compound & space group & theory & electron effective mass [electron masses] \\
\hline
CdCr$_4$MgSe$_8$ & F$\bar{4}$3m, No. 216 & DFT (r2SCAN) & 0.59 \\
AgO$_4$S & Pnma, No. 62 & DFT (r2SCAN) & 2.50 \\
H$_3$O$_3$P & Pna2$_1$, No. 33 & r2SCAN+rVV10 & 2.80 \\
CaBi2S2F4 & I4/mmm & DFT (r2SCAN) & 0.58 \\
Cs$_3$FeS$_3$ & Cmce, No. 64 & r2SCAN+rVV10 & 37.00 \\
Br$_6$In$_2$NaY & R3, No. 146 & r2SCAN+rVV10 & 1.10 \\
Cd$_4$F$_{10}$Hg & R$\bar{3}$m, No. 166 & DFT (r2SCAN) & 0.59 \\
Br$_8$Ge$_2$KY & P$\bar{1}$, No. 2 & r2SCAN+rVV10 & 0.94 \\
V3SBr6Cl & Cm & r2SCAN+U+rVV10 & 16.00 \\
C$_{13}$H$_{15}$NO$_4$Zn & P$\bar{1}$, No. 2 & r2SCAN+rVV10 & 9.90 \\
C$_{13}$H$_{13}$ClCuN$_2$O$_2$ & P$\bar{1}$, No. 2 & r2SCAN+rVV10 & 43.00 \\
Cl7 K1 Ti2 & P2$_{1}$/m & r2SCAN+U+rVV10 & 13.00 \\
Bi$_{16}$O$_{25}$ & I$\bar{4}$2m, No. 121 & DFT (r2SCAN) & 9.00 \\
V3O7 & C2/c & r2SCAN+U & 1.50 \\
Br$_8$CsH$_2$Sb & P$\bar{1}$, No. 2 & r2SCAN+rVV10 & 2.30 \\
GaO$_6$RhZn$_3$ & R3m, No. 160 & DFT (r2SCAN) & 0.35 \\
C9H13NO10 & P-1 & r2SCAN+rVV10 & 19.00 \\
C12H7FeNO3S3 & P21 & r2SCAN+rVV10 & 2.90 \\
Cs$_3$Nb$_2$O$_8$Pu & P$\bar{3}$m1, No. 164 & DFT (r2SCAN) & 9.80 \\
S$_4$SnTi & C2/m, No. 12 & HSE06 + spin-orbit coupling & 0.50 \\
Br$_3$FrSn & Pm$\bar{3}$m, No. 221 & r2SCAN+rVV10 & 0.26 \\
Cl$_2$CsLi & C2/c, No. 15 & r2SCAN+rVV10 & 0.44 \\
K$_2$NdO$_{15}$P$_5$ & Cc, No. 9 & DFT (r2SCAN) & 0.55 \\
K$_2$NaO$_4$Tc & I$\bar{4}$, No. 82 & DFT (r2SCAN) & 2.10 \\